{"compound": "Co4Cu7Al", "space_group": "Cm", "method": "optPBE-vdW", "density of states within about 0.4 eV of the Fermi level [states/eV per atom]": 0.821, "spin polarisation near the Fermi level [%]": -50.91, "largest spin moment on one atom [μB]": 1.307}
{"compound": "cotunnite-type calcium difluoride", "system": "Ti atom occupying a Ca lattice site, 1 out of 8", "method": "DFT-PBEsol", "net spin moment of the cell [μB]": 2, "largest spin moment on one atom [μB]": 1.641}
{"compound": "CaAlSiH", "space_group": "P3m1", "system": "(11-20)-oriented surface, film thickness 4.1 Å", "method": "AM05", "electron affinity [eV]": 3.45}
{"compound": "CaHgSn", "space_group": "P63mc", "system": "(10-10)-oriented surface, film thickness 16.6 Å", "method": "DFT-HSE06", "remark": "doubtful: it includes the strain energy of another functional's geometry", "surface energy [J/m²]": 0.94}
{"compound": "PbTi2SnO6", "space_group": "Amm2", "system": "neutral H interstitial, supercell size: 30 atoms", "method": "AM05", "remark": "doubtful", "net spin moment of the cell [μB]": 0.028, "largest spin moment on one atom [μB]": 0.007}
{"compound": "MgAg6Bi", "space_group": "P-6m2", "system": "Au atom occupying an Ag lattice site (site 2 of 2), 1 out of 18", "method": "DFT (LDA)", "density of states within about 0.4 eV of the Fermi level [states/eV per atom]": 0.333}
{"compound": "La3Pd2NiSn3", "space_group": "P31m", "method": "DFT-r2SCAN", "density of states within about 0.4 eV of the Fermi level [states/eV per atom]": 0.367}
{"compound": "CaY8", "space_group": "I4/mmm", "method": "DFT-HSE06", "density of states within about 0.2 eV of the Fermi level [states/eV per atom]": 1.540}
{"compound": "KSrNb2O6", "space_group": "Cmmm", "system": "N atom occupying an O lattice site (site 1 of 2), 1 out of 18", "method": "AM05", "density of states within about 0.4 eV of the Fermi level [states/eV per atom]": 0.155}
{"compound": "Y2InP", "space_group": "R-3m", "system": "(11-20)-oriented surface, film thickness 5.8 Å", "method": "DFT-r2SCAN", "work function [eV]": 3.17}
{"compound": "InGa3Al3N7", "space_group": "R3m", "system": "neutral Ga-site vacancy (site 2 of 3), supercell size: 42 atoms", "method": "DFT-PBEsol", "net spin moment of the cell [μB]": 3, "largest spin moment on one atom [μB]": 0.571}
{"compound": "CaRu4Ge6", "space_group": "I-42m", "method": "MACE-MPA-0 (machine-learned potential)", "volume [Å³ per atom]": 18.1}
{"compound": "Mo3Ir", "space_group": "Pm-3n", "system": "Pb atom occupying an Ir lattice site, 12.5% Pb doping", "method": "DFT-r2SCAN", "lattice constant a [Å]": 4.991, "mean distance from the doped site to its 12 nearest neighbours [Å]": 2.854, "change in volume per atom [%]": 1.420}
{"compound": "TiGeO4", "space_group": "Pmc21", "system": "neutral Ti-site vacancy, 24-site supercell, all Δμ = 0 relative to the elemental phases", "method": "DFT-HSE06", "remark": "doubtful: it includes the strain energy of another functional's geometry", "formation energy [eV]": 13.99}
{"compound": "La2Rh2In", "space_group": "P4/mbm", "system": "(100) surface, 11.4 Å film", "method": "DFT-PBEsol", "surface energy [J/m²]": 1.18}
{"compound": "K4Pt2Te3Se", "space_group": "Cm", "method": "PET-OMAD-S (machine-learned potential)", "bulk modulus [GPa]": 24}
{"compound": "MgSc6Cu5", "space_group": "Cmmm", "system": "neutral antisite Sc on the Cu sublattice (site 3 of 3), 36-site supercell, all Δμ = 0 relative to the elemental phases", "method": "DFT-PBEsol", "formation energy [eV]": 1.64}
{"compound": "Ti4Fe2As3", "space_group": "Amm2", "method": "DFT-HSE06", "net magnetic moment [μB per atom]": 0.56}
{"compound": "RbTl2TaSe4", "space_group": "I-42m", "method": "RS-DDH", "median energy of the optical transitions [eV]": 5.494}
{"compound": "Y2Sb", "system": "(001) film, about 8 Å thick", "method": "DFT-PBEsol", "work function [eV]": 2.63}
{"compound": "MgGeAs2", "space_group": "I-42d", "system": "Ga substituting for Mg, 1 in 8", "method": "DFT (LDA)", "remark": "doubtful: it includes the strain energy of another functional's geometry", "substitution energy [eV]": 1.01}
{"compound": "Cu2ZnBr4", "space_group": "I-42m", "method": "DFT-HSE06", "computed smallest direct gap [eV]": 2.862}
{"compound": "Sc7SnGeTe2", "space_group": "Cm", "method": "PET-OMat-S (machine-learned potential)", "formation energy [eV per atom]": -0.77}
{"compound": "VSnS4", "space_group": "P21/c", "system": "(001)-oriented surface, film thickness 12.4 Å", "method": "HSE12", "remark": "doubtful: this k-mesh is coarse for a metal", "work function [eV]": 5.05}
{"compound": "BaNiGe", "system": "(001)-oriented film, thickness t ≈ 8 Å (ordered-cell indices), Ga substitution at the outermost Ge sites", "method": "DFT-PBEsol", "mean distance to the nearest neighbour [Å]": 2.567, "height between the outermost atoms [Å]": 6.611, "distance from a replaced site to the nearest atom of the rest of the film [Å]": 2.299}
{"compound": "Fe4Pt4Ni5", "space_group": "P-1", "method": "DFT-r2SCAN", "density of states within about 0.4 eV of the Fermi level [states/eV per atom]": 0.596, "spin polarisation near the Fermi level [%]": -55.25, "largest spin moment on one atom [μB]": 3.306}
{"compound": "BeAg2SnTe4", "space_group": "I-4", "method": "DFT-r2SCAN", "volume [Å³ per atom]": 30.3}
{"compound": "Mn3Ga2Al2", "space_group": "C2/m", "method": "DFT-r2SCAN", "net magnetic moment [μB per atom]": 1.21}
{"compound": "Sr3ScTa2O9", "space_group": "P-3m1", "system": "K substituting for Sr (site 2 of 2), 1 in 6", "method": "rev-vdW-DF2", "density of states within about 0.4 eV of the Fermi level [states/eV per atom]": 0.146}
{"compound": "MgMoF6", "space_group": "R-3", "method": "DFT-PBEsol", "spin polarisation near the Fermi level [%]": 100, "largest spin moment on one atom [μB]": 1.241}
{"compound": "Ga3AlNP3", "space_group": "Pmm2", "system": "In substituting for Al, 1 in 4", "method": "DFT-HSE06", "substitution energy [eV]": 1.19}
{"compound": "La2RuPd", "space_group": "Fm-3m", "system": "(110)-oriented surface, film thickness 12.6 Å", "method": "r²SCAN+SOC", "work function [eV]": 3.04}